| Formula | System | Functional | Remark | Reactive adsorption energy relative to the gas-phase molecule (negative = exothermic) [eV] |
|---|---|---|---|---|
| MeCHO adsorbed on dried amorphous SiO2, with strained, exposed Si and 1.4 free OH per nm² | coverage 0.69 per nm², reacted: its O on 1 Si, 1 of its C on 1 O, inserted into a surface bond, and in the surface 1 Si-O bond opened | r2SCAN+rVV10 | this method missed its lab check; one small patch, and a learned potential made the glass; the surface is metastable, as it has a lower form; other products may be lower | -2.43 |
| RuO4 on Si(100)-(2×1) with each dimer atom capped by a single Cl | coverage 0.85 per nm², reacted: split into Ru (on Si) and 4 × O (on Si), 4 Ru-O bonds opened | ωB97M-V//r2SCAN+rVV10 | not checked against measurements; other products may be lower | -10.22 |